Simulation summary

compound, space group, case, theory, result
sodium zinc phosphide (NaZnP), P4/nmm, -, "a calculation of effective masses (r2SCAN on HSE06's structure, without spin-orbit coupling)", smallest principal effective mass of holes 0.33 m0; maximum eigenvalue of the hole effective-mass tensor 2.66 m0; energy separation to the next band at the valence band maximum 0.00 eV; minimum interband spacing to the next-higher band over near-edge electron states 0.45 eV; smallest separation ΔE_min to the next band for near-edge hole states 0.00 eV; mean m* of the heavier charge carrier (r²SCAN) 0.47 m0
sodium scandium selenide (NaSc4Se5), R-3m, -, r2SCAN+rVV10, solar absorptance of a flat surface 62 %; Q_LSP (−ε′/ε″) at 633 nm 0.00; reflectivity at 633 nm 15 %; visible light transmittance of a film 200 nm thick 4 %; reflectance difference between polarizations at 633 nm 6 points
gold scandium selenide (AuScSe2), R-3m, -, r²SCAN, calculated band gap 1.0 eV
lithium thallium fluoride (Li3TlF6), R3, -, r²SCAN, crystal density 5.21 g/cm³; energy relative to the most stable decomposition products 39 meV atom⁻¹; atomization energy per atom 3.90 eV/atom
Ca2MgCd, Fm-3m, -, GGA-PBEsol, phonon-limited resistivity along the most conductive direction at 300 K 12.92 micro-ohm cm; maximum-to-minimum directional resistivity ratio 1.00; 300 K nanowire resistivity for a square cross section 8 nm on a side 23.0 micro-ohm cm
copper zinc phosphide (CuZnP), F-43m, -, r²SCAN, cell volume per atom 15 Å^3/atom
sodium lutetium osmium hydride (NaLuOsH6), F-43m, -, r2SCAN+rVV10, formation enthalpy -0.6 eV/atom
K-Ti-Pt compound K3TiPt2, P-3m1, "wavelength: 633, thickness: 10", GGA-PBEsol, b* 3; chroma C* 3; solar absorptance of a flat surface 49 %; visible light transmittance of a film 10 nm thick 53 %; width of the spectral range with hyperbolic behavior 0.00 eV; reflectance difference between polarizations at 633 nm 10 points
Ba2PbBrF5, P4mm, -, r2SCAN+rVV10, crystal density 6.07 g/cm³; atomization energy per atom 4.92 eV/atom
ScTaRh2, Fm-3m, -, r²SCAN, crystal density 11.06 g/cm³; atomization energy per atom 6.37 eV/atom; total DOS at the Fermi energy 1.004 per eV per atom
PbSb2O6-type calcium metaantimonate, P-31m, -, DD-r2SCANH with spin-orbit coupling, "DD-r²SCANH direct–fundamental gap difference E_g,dir − E_g 0.31 eV"
GaTeI, Pnnm, "gap: own, wavelength: 589, thickness: 500", r2SCAN+rVV10, calculated blueshift of the optical absorption onset from the electronic band gap 0.16 eV; calculated Kane energy at the minimum direct band gap 0.00 eV; variation of the optical absorption onset with polarisation 0.26 eV; abs. coeff. (589 nm) 2.23 per μm; theoretical maximum solar cell efficiency for a film 500 nm thick 20.4 %; real refractive index (589 nm) 3.31
AcZn3N3, P63/mmc, -, HSE, cell volume per atom 14 Å^3/atom
K2SnGeH6, Pm, -, G0W0 with spin-orbit coupling, calculated band gap 3.8 eV
Pb2(BO3)F, P63/m, -, r²SCAN, crystal density 7.26 g/cm³; energy relative to the most stable decomposition products -2 meV atom⁻¹; atomization energy per atom 5.09 eV/atom
cadmium thallium phosphide (Cd4TlP3), P4/mmm, temperature: 300, "PET-OMAD, anharmonic (SCPH) (on a structure that the potential relaxed and DFT didn't)", "minimum static SCPH frequency in the supercell at 300 K with a machine-learning interatomic potential -12 cm-1; static frequency of the softest cell-doubling mode at 300 K (SCPH, machine-learned potential) -12 cm-1; static SCPH frequency of the lowest zone-center optical mode (when polar) at 300 K using an MLIP 14 cm-1; degree of anharmonicity σ at 300 K from SCPH with a machine-learning potential 0.39; dynamical stabilization temperature (SCPH, machine-learned potential) 840 K"
zircon-type NbBO4, -, "temperature: 300, grain: 20", Boltzmann equation in r2SCAN, mean κ_lat at T = 300 K obtained by solving the phonon Boltzmann equation with r2SCAN force constants 38.36 W/(m K); lattice thermal conductivity κ_L at 300 K with 20 nm grains (r2SCAN) 9.7 W/(m K)
Rb2YbBeI6, Cmc21, -, HSE, calculated minimum direct energy gap 3.50 eV
Li3Sn, P3m1, -, r²SCAN, "solar absorptance of a flat surface 54 %; Q_LSP (−ε′/ε″) at 555 nm 0.00; reflectivity at 555 nm 35 %; visible light transmittance of a film 10 nm thick 41 %; reflectance difference between polarizations at 555 nm 30 points; plasma frequency anisotropy ω_p,mid/ω_p,max along the principal axes 1"
FeSi-type AuBe, -, -, r²SCAN, "width of the spectral range with hyperbolic behavior 0.00 eV; chroma C* 13; perceptual lightness L* 83; CIE a* 3; b* 12; minimum principal-axis plasma energy ħω_p,min 5.31 eV"
Si2OI2, C2/m, -, r2SCAN+D4, formation enthalpy -1.0 eV/atom
barium palladium antimonide (BaPdSb), Pnma, -, r²SCAN, net magnetic moment μ 0.0 μ_B/atom
Li2NiNCl, P4/mmm, -, r²SCAN, cell volume per atom 14 Å^3/atom
zinc beryllium telluride (ZnBe3Te4), I-42m, -, r²SCAN, crystal density 5.21 g/cm³; energy relative to the most stable decomposition products 10 meV atom⁻¹; atomization energy per atom 3.22 eV/atom